Q: What does r2SCAN give for LaLuO2 (space group R-3m)?
A: The elastic stiffness C11 is 282 GPa, the elastic stiffness C12 is 66.2 GPa, the elastic stiffness C13 is 72.9 GPa, the elastic stiffness C33 is 197 GPa, the elastic stiffness C44 is 98.0 GPa and the elastic stiffness C14 is 4.7 GPa.

Task: estimate the r2SCAN result for pyrite-type ruthenium diselenide.
Answer: elastic stiffness C11 335 GPa, elastic stiffness C12 56.3 GPa and elastic stiffness C44 84.6 GPa

Q: What does r2SCAN give for CaY4In5 (space group P4/mmm)?
A: The elastic stiffness C11 is 65.4 GPa, the elastic stiffness C12 is 51.6 GPa, the elastic stiffness C13 is 48.9 GPa, the elastic stiffness C33 is 68.0 GPa, the elastic stiffness C44 is 45.2 GPa and the elastic stiffness C66 is 47.0 GPa.

Task: estimate the r2SCAN result for LuNiSn4 (space group Cmmm).
Answer: elastic stiffness C44 35.2 GPa, elastic stiffness C55 47.7 GPa and elastic stiffness C66 37.8 GPa

Q: What does r2SCAN give for BaAu4Al4 (space group I4/m)?
A: The elastic stiffness C11 is 132 GPa, the elastic stiffness C12 is 83.6 GPa, the elastic stiffness C13 is 45.4 GPa, the elastic stiffness C33 is 194 GPa, the elastic stiffness C44 is 30.7 GPa and the elastic stiffness C66 is 55.6 GPa.

Task: estimate the r2SCAN+U result for orthorhombic PdCr2O6 (space group Pnnm).
Answer: elastic stiffness C11 179 GPa, elastic stiffness C12 94.4 GPa, elastic stiffness C13 145 GPa, elastic stiffness C22 372 GPa, elastic stiffness C23 117 GPa and elastic stiffness C33 366 GPa

Q: What does r2SCAN give for orthorhombic Ba2Ni2Ag (space group Immm)?
A: The elastic stiffness C44 is 14.5 GPa, the elastic stiffness C55 is 6.6 GPa and the elastic stiffness C66 is 23.3 GPa.

Task: estimate the r2SCAN result for orthorhombic Y3GeO7 (space group C2221).
Answer: elastic stiffness C11 246 GPa, elastic stiffness C12 87.1 GPa, elastic stiffness C13 120 GPa, elastic stiffness C22 258 GPa, elastic stiffness C23 127 GPa and elastic stiffness C33 283 GPa